First-principles data

We ran r2SCAN+rVV10 on SrPbBr4 (P2/m, no. 10) and found that its dNN(Pb–Br) is 3.04 Å and its dNN(Sr–Br) is 3.04 Å. We ran r2SCAN on the Zr5Pb3S (0001) surface (P6_3/mcm, no. 193) (terminated by Zr (out of Zr2S), with Zr3Pb3 beneath and, on the other side, terminated by ZrS (out of Zr2S), with Zr3Pb3 beneath) and found that its mean specific surface energy is 1.34 J m⁻² and its average of the principal surface stresses (mean of both faces, tension positive) is 1.3 N/m. We ran PBE0 on the C_O–Y_Hf pair in monoclinic hafnia (remark: C_O–Y_Hf(+5) has rearranged away from the named sites; C_O–Y_Hf(+5) may not be converged; the host may rearrange around C_O(+6); C_O(+6) may not be converged) and found that its association energy for C_O^{••••••} + Y_Hf′ ⇌ (C_O-Y_Hf)^{•••••} (energy released on pairing) is 1.55 eV. We ran r2SCAN on the (100) surface of CsHSO4 (P21/c) (ending in O over H) and found that its displacement of surface oxygen atoms away from the middle of the slab is 0.01 Å. We ran r2SCAN on a (01-1)-oriented surface of zinc pyrovanadate (Zn2V2O7) (P-1, no. 2) (O-terminated, with 2 O beneath) and found that its surface energy per unit area is 0.50 J m⁻². When the Ir3Sn7 (211) surface (Im-3m, no. 229) (terminated by 4 Sn, with 2 Sn beneath) is calculated with r2SCAN, the WF is 4.39 eV. When Mg on Y's site in YBS3O12 (C2/c) is calculated with r2SCAN with HSE06 band edges (remark: further charges may be stable), the charge-state transition level (0/-1) referenced to the VBM is 2.07 eV and the charge-state transition level (0/-1) under the CBM is 5.49 eV. We ran DD-RSH-CAM on the Hg_Mg defect in MgHgSe2 (P-4m2, no. 115) (remark: further charges may be stable) and found that its charge-state transition level (+2/0) referenced to the VBM is 0.25 eV and its charge-state transition level (+2/0) under the CBM is 1.74 eV. We ran r2SCAN on the Ba3Ga3Si (011) surface (Imm2, no. 44) (Ba-terminated, with Ga and Ga beneath) and found that its WF is 2.38 eV. When the V_O defect in ferroelectric LN (R3c, no. 161) is calculated with r2SCAN with HSE06 band edges (remark: further charges may be stable), the unpaired-electron count n_unp at a net charge of +2 is 0.00, the unpaired-electron count n_unp at a net charge of +1 is 1 and the unpaired-electron count n_unp at a net charge of 0 is 0.00. We ran r2SCAN with HSE06 band edges on the V_O defect in kyanite (Al2SiO5) (site 2i at 0.44 0.72 0.94, in the growth that favours it most) (remark: further charges may be stable) and found that its defect formation energy with EF halfway between the VBM and CBM is 2.09 eV. When the WMn2B4 (011) surface (Immm, no. 71) (B-terminated, with B and Mn beneath) is calculated with r2SCAN, the atom-projected moment m of the Mn atoms closest to the surface is 3.43 μB. We ran HSE06 on Ni on Hf's site in Sr7Hf(BO3)6 (R-3) (remark: further charges may be stable) and found that its charge-state transition level (0/-1) referenced to the VBM is 1.13 eV, its charge-state transition level (0/-1) under the CBM is 5.00 eV, its charge-state transition level (-1/-2) referenced to the VBM is 1.58 eV, its charge-state transition level (-1/-2) under the CBM is 4.55 eV, its charge-state transition level (-2/-3) referenced to the VBM is 5.45 eV and its charge-state transition level (-2/-3) under the CBM is 0.67 eV. When the Sr21In8Pb7 (100) surface (Fm-3m, no. 225) (terminated by 4 Sr, with 4 Sr and 4 In beneath) is calculated with r2SCAN, the WF is 2.59 eV. When the V_Zn defect in Ruddlesden-Popper K3Zn2F7 (in the growth that favours it most) is calculated with r2SCAN with HSE06 band edges (remark: further charges may be stable), the E_form at the VBM (q = -1) is 2.98 eV and the E_form at the VBM (q = -2) is 5.26 eV. We ran r2SCAN+rVV10 on the C14H16CdN2O6S (100) surface (C2/c, no. 15) (terminated by 2 H, with C2H, H and H beneath) and found that its displacement of surface hydrogen atoms away from the middle of the slab is 0.02 Å. When CaBi4O9 (P2/c, no. 13) is calculated with r2SCAN, the formation energy per atom is -1.41 eV atom⁻¹. We ran r2SCAN+U on the (110) surface of FeAlF5 (Immm) (ending in half a plane of F over F and FeAlF2, from the bulk band edges) and found that its electron affinity is 2.77 eV. We ran HSE06 on the orthorhombic distrontium silicide (001) surface (Sr-terminated, with Si beneath, from the bulk band edges) and found that its ionization energy is 2.53 eV. When the ZrMnSi2 (103) surface (Immm, no. 71) (terminated by half a plane of ZrSi2, with half a plane of Mn, half a plane of ZrSi2 and 2 Si beneath) is calculated with r2SCAN, the atom-projected moment m of the Mn atoms closest to the surface is 3.60 μB. When the (101) surface of MgBeSi2P4 (I-4) (ending in half a plane of Mg over P and Be, from the bulk band edges) is calculated with r2SCAN, the ionization energy is 5.26 eV. When the V_Se defect in Ba4SeS3 (Cmmm, no. 65) (in the growth that favours it most) is calculated with r2SCAN+rVV10 with HSE06 band edges (remark: further charges may be stable), the E_form at the VBM (q = +2) is -4.33 eV, the E_form at the VBM (q = +1) is -2.73 eV and the E_form at the VBM (q = 0) is 0.18 eV. We ran r2SCAN with HSE06 band edges on the Sb_Ge defect in Cu2CdGeTeS3 (Cm, no. 8) and found that its unpaired-electron count n_unp at a net charge of +1 is 0.00, its unpaired-electron count n_unp at a net charge of 0 is 1 and its unpaired-electron count n_unp at a net charge of -1 is 0.00. In experiments on Ti5Si3 (P63/mcm), the work function is 3.71 eV. When the (10-10) surface of Ti5Si3 (P63/mcm) (ending in Si over Ti) is calculated with r2SCAN, the WF is 4.59 eV.